TiV$_{3}$O$_{8}$ (P1), substitutional Fe impurity at the vanadium site (site 1 of 3), substitution level 1/9
functional: DFT (PBEsol)
remark: doubtful: it relaxed to a cell whose proportions differ from the given one's by over 8%
DOS near E$_{F}$ (about ±0.4 eV): 0.476 states/eV per atom
spin polarisation near the Fermi level: 40.14 %
total spin moment m$_{s}$ of the cell: 10.44 μ_B
largest single-site spin moment (m$_{max}$): 3.337 μ_B